crystal	method	work of separation W_sep [J/m^2]	minimum interfacial distance [Å]	interfacial dipole energy [eV]
cubic KCl(110)/rhombohedral CuInO2(01-12) stack	r2SCAN+rVV10	0.769	2.59	-1.48
trigonal MgBr2(0001)/hexagonal BN(0001) stack	r2SCAN+rVV10	0.254	3.42	0.129